DFT results

Crystal, Method, n-type Schottky barrier [eV]
Cu(001) on Sr-ended SrHfO3(101) (orthorhombic perovskite structure), r2SCAN+rVV10 with HSE06 band edges, 2.38